compound	case	method	remark	s contribution to the local spin moment in the PAW sphere [electrons]	p component of the local spin magnetization in the PAW sphere [electrons]	d-projected spin population within the atomic PAW sphere [electrons]
low-density a-InGaZnO4 model with ρ = 5.53 g·cm⁻³	In atom (neighbours O at 2.10, 2.11 and 2.11 Å; nearest metal Zn at 2.74 Å; 2.06 Å from the defect) with the most spin in its sphere at an O vacancy holding one H (charge 0; as H on metal; the missing O was bonded to 2 In, 1 Ga and 1 Zn; nearest metals Zn at 1.6 Å, In at 2.1 Å, In at 2.7 Å, Ga at 3.2 Å and Zn at 3.5 Å)	DFT (r2SCAN)	a learned potential made the glass; this form is never the stable one in HSE06	0.156	0.100	-0.007